Within PBEsol + Landauer transport, Mo at the Σ9 (114)[11̄0] symmetric tilt boundary in face-centred cubic Rh (dopant on Rh site, 3.26 dopant atoms/nm²) (remark: the same calculation in r2SCAN missed its lab check on pure metals' clean boundaries; may not be converged) is found to have a specific resistance added to the clean boundary's of 0.075 fΩ m², a specific resistance of 0.494 fΩ m², a mean electron reflection probability of 53.8 % and a Landauer conductance per area of 1.088 ×10¹⁵ S/m². Mn at the grain boundary of a Σ7 (321)[1̄11] symmetric tilt bicrystal of bcc Mo (dopant on Mo site, 1.08 dopant atoms/nm²) was studied in PBEsol + Landauer transport (remark: the same calculation in r2SCAN missed its lab check on pure metals' clean boundaries; the functionals differ widely on the added resistance; what a magnetic solute adds depends strongly on the functional; the functionals differ on the solute's moment; may not be converged), where its specific resistance added to the clean boundary's equals 0.019 fΩ m², its specific resistance equals 0.757 fΩ m², its mean electron reflection probability equals 48.3 % and its Landauer conductance per area equals 0.6375 ×10¹⁵ S/m². the fcc Cu Σ13 (510)[001] symmetric tilt GB with N at the boundary (interstitial solute, N/A = 1.02 nm⁻²) was studied in PBEsol + Landauer transport (remark: the same calculation in r2SCAN missed its lab check on pure metals' clean boundaries; may not be converged), where its specific resistance added to the clean boundary's equals 0.151 fΩ m², its specific resistance equals 0.263 fΩ m², its mean electron reflection probability equals 22.9 % and its Landauer conductance per area equals 0.8727 ×10¹⁵ S/m². the bcc W Σ3 (112)[11̄0] coherent twin boundary with Si at the boundary (dopant on W site, 2.71 dopant atoms/nm²) was studied in PBEsol + Landauer transport (remark: the same calculation in r2SCAN missed its lab check on pure metals' clean boundaries; may not be converged), where its specific resistance added to the clean boundary's equals 0.409 fΩ m², its specific resistance equals 1.37 fΩ m², its mean electron reflection probability equals 55.9 % and its Landauer conductance per area equals 0.4069 ×10¹⁵ S/m².